First-principles data

1. free-standing HfO<sub>2</sub> slab (parent phase: polar orthorhombic Pca21, orientation: (011), cation layers: 8), polar axis c, with 2 × (OH⁻ added on the positive face and H⁺ added on the negative face) per 37 Å² cell: HSE06 on r²SCAN+rVV10 geometries (remark: not checked against measurements; the bare film is only metastable; it may have no barrier to the lower form; sensitive to the arrangement of H; only metastable) ionisation potential shift relative to the clean slab (measured from the bulk valence band maximum, averaged over the two faces) -0.63 eV